DFT results

monoclinic AgRh₅Co₆Al₄ (No. 8) / DFT-r2SCAN (remark: doubtful: it relaxed to a cell whose proportions differ from the given one's by over 8%) / magnetization M 0.8 μB/atom
rhombohedral FrCrSe₂ (No. 160), (11-20) slab, 5.8 Å film / r2SCAN+SOC / magnetization M 0.8 μB/atom
PuOBr (P4/nmm) / DFT-r2SCAN / magnetization M 1.7 μB/atom
monoclinic Hf₃V₂S₁₀ (No. 12) / HSE06+D3(BJ) / magnetization M 0.1 μB/atom
CoPt4Zn (P4/mmm) / DFT-PBEsol / magnetization M 0.4 μB/atom
monoclinic CuAsF₅ (No. 15) / DFT (LDA) (remark: not the ground state) / magnetization M 0.0 μB/atom
orthorhombic TiV₃O₈ (No. 71) / GAM / magnetization M 0.2 μB/atom
triclinic CoSb₂F₁₂ (cobalt(II) hexafluoroantimonate) (No. 2), atomically thin sheet, 2 layers / r2SCAN+rVV10 / magnetization M 0.2 μB/atom
tetragonal CrAl₄ (No. 87), (100) slab, 9.7 Å film / DFT (LDA) / magnetization M 0.2 μB/atom
Ti3Pd4In2 (P-3m1) / LDA+SOC / magnetization M 0.0 μB/atom
Fe3RhCo2 (P4/mmm), (110) surface, 8.1 Å film / HISS / magnetization M 2.3 μB/atom
cubic Rb₂ReCl₆ (No. 225), (111) slab, 17.2 Å film / DFT-r2SCAN (remark: not the ground state) / magnetization M 0.3 μB/atom
MnAu2Zn (Fm-3m), (110) surface, 8.9 Å film / DFT-r2SCAN / magnetization M 1.1 μB/atom
orthorhombic PtCo₅Al₆ (No. 65) / DFT-HSE06 / magnetization M 0.3 μB/atom
orthorhombic WVO₄ (No. 60), (010) slab, 5.5 Å film / DFT-PBEsol (remark: not the ground state) / magnetization M 0.5 μB/atom
hexagonal ScMnPb (No. 189) / vdW-DF / magnetization M 0.8 μB/atom
Co3PtNi3 (P63/m), (0001) surface, 8.2 Å film / HSEsol / magnetization M 1.3 μB/atom
orthorhombic V₂HfMoO₈ (No. 35), (010) slab, 10.0 Å film / HISS / magnetization M 0.3 μB/atom
cubic IrCoCuAl (No. 216), (110) slab, 8.2 Å film / optPBE-vdW / magnetization M 0.3 μB/atom
hexagonal GdCuCd (No. 189), (10-10) slab, 12.8 Å film / DFT-HSE06 / magnetization M 2.7 μB/atom
NpH2 (Fm-3m) / DFT-PBEsol (remark: not the ground state) / magnetization M 1.3 μB/atom
RhPdAs, (100) surface slab, about 8 Å thick (on the ordered crystal's own axes), with Co for the outermost Rh / DFT-r2SCAN / magnetization M 0.2 μB/atom
tetragonal GdCoSi₃ (No. 107), (100) slab, 4.0 Å film / DFT-PBEsol / magnetization M 1.4 μB/atom
PuCl3 (P63/m), (0001) surface, 6.2 Å film / LDA+U+SOC / magnetization M 1.1 μB/atom
orthorhombic Ni₄Pd (No. 71) / DFT-r2SCAN / magnetization M 0.7 μB/atom
hexagonal PrCd₂ (No. 191), (10-10) slab, 8.8 Å film / PBEsol+U+SOC / magnetization M 1.0 μB/atom
monoclinic VTaO₄ (No. 14), (010) slab, 4.7 Å film / DFT (LDA) / magnetization M 0.3 μB/atom
hexagonal FePt₃ (No. 194), (10-11) slab, 9.7 Å film / DFT-HSE06 / magnetization M 1.2 μB/atom
tetragonal Fe₄Pt₃Ni (No. 123), (110) slab, 7.5 Å film / DFT-r2SCAN / magnetization M 1.9 μB/atom
Cr2Pd4AgAu (I4/mmm) / optB88-vdW / magnetization M 0.9 μB/atom
Ti2Pd2Sn (R-3m), (0001) surface, 14.2 Å film / DFT-PBEsol / magnetization M 0.1 μB/atom
monoclinic MnFe₃Co₁₀ (No. 6) / DFT-PBEsol (remark: doubtful) / magnetization M 1.2 μB/atom